r²SCAN predicts that monoclinic Zn3Al2SnO8 [Cm] has a mean radius of the first coordination shell around the zinc site of 2.041 angstrom.